Simulation summary

formula  space group  case  theory  remark  result
sapphire (Al<sub>2</sub>O<sub>3</sub>)  -  Si-on-Al substitution complexed with a N-on-O substitution, charge +1, spin 1/2, about C1 symmetry, nucleus: O with 4 Al at 1.85 to 2.03 Å, 2.72 Å from the atom with the most spin  HSE06  -  isotropic ¹⁷O hyperfine coupling a -12.0 MHz; axial ¹⁷O hyperfine coupling b (A∥ = a + 2b) -6.51 MHz; quadrupole coupling eQVzz/h of ¹⁷O 2.35 MHz; field-gradient asymmetry η 0.60; net spin on the atom (in its Voronoi cell) 0.037 electrons; net s spin on the atom (in its PAW sphere) 0.002 electrons
monoclinic ZrO<sub>2</sub>  -  Ti-on-Zr substitution complexed with a La-on-Zr substitution, charge 0, spin 1/2, about C1 symmetry, nucleus: O with 3 Zr at 2.05 to 2.18 Å, 2.71 Å from the atom with the most spin  DD-PBE0 on HSE06 geometries  a lower, rearranged state exists  isotropic ¹⁷O hyperfine coupling a -3.05 MHz; axial ¹⁷O hyperfine coupling b (A∥ = a + 2b) -3.84 MHz; quadrupole coupling eQVzz/h of ¹⁷O -0.59 MHz; net spin on the atom (in its Voronoi cell) 0.021 electrons
α-quartz GeO<sub>2</sub>  P3<sub>1</sub>21  Y-on-Ge substitution complexed with a F-on-O substitution, charge +1, spin 1/2, about C1 symmetry, nucleus: O with 1 Ge at 1.80 Å and 1 Y at 2.63 Å, with the most spin  HSE06  -  isotropic ¹⁷O hyperfine coupling a -44.0 MHz; axial ¹⁷O hyperfine coupling b (A∥ = a + 2b) -136 MHz; quadrupole coupling eQVzz/h of ¹⁷O -14.4 MHz; field-gradient asymmetry η 0.83; net spin on the atom (in its Voronoi cell) 0.941 electrons; net s spin on the atom (in its PAW sphere) 0.012 electrons
alpha-quartz SiO<sub>2</sub>  P3<sub>2</sub>21  Os-on-Si substitution, charge +2, spin 1, about C2 symmetry, nucleus: O with 2 Si at 1.59 to 1.64 Å, 3.52 Å from the atom with the most spin, mean of 2 alike  HSE06  the ground state is unsure  isotropic ¹⁷O hyperfine coupling a -0.68 MHz; axial ¹⁷O hyperfine coupling b (A∥ = a + 2b) -0.47 MHz; quadrupole coupling eQVzz/h of ¹⁷O -5.22 MHz; field-gradient asymmetry η 0.35; net spin on the atom (in its Voronoi cell) 0.003 electrons; net p spin on the atom (in its PAW sphere) 0.003 electrons